Computed values

α-As2Te3 (#12) by r2SCAN+rVV10 => density 6.04 g/cm³, energy above competing phases -7 meV/atom, cohesive energy 2.73 eV/atom; vs measured: density = 6 g/cm³ (monoclinic, single crystal, 293 K), cohesive energy = 2.64 eV per atom (heats of formation)
Cu2Ga2TeSe3 (#5) by AMSET without the carriers' screening of phonons (r2SCAN's bands fitted to HSE06's, with spin-orbit coupling) => share of polar phonons in the pure crystal's scattering of holes at 900 K 93 %, ratio of the best axis's peak power factor with holes at 900 K by AMSET to the worst axis's at that doping 1.1, peak power factor with holes at 900 K by AMSET along the best axis 32.8 μW/(cm K²), conductivity with 10¹⁹ holes per cm³ at 900 K by AMSET 32 S/cm, mobility with 10¹⁹ holes per cm³ at 900 K by AMSET 20 cm²/(V s)